At the r2SCAN+rVV10 level, HfSc5N5 [C2/m] shows a heat of formation of -2.04 eV per atom. According to r2SCAN, TmMn6Ga2Sn4 [P6/mmm] has a volume of 18.0 A^3/atom. According to r2SCAN, NbSnO4 [C2/c] has a self-trapping energy of the electron polaron of 0.29 eV and a self-trapped electron level depth of 0.93 eV. According to r2SCAN+U, aluminium orthovanadate [P-1] has an incompressibility of 122 GPa.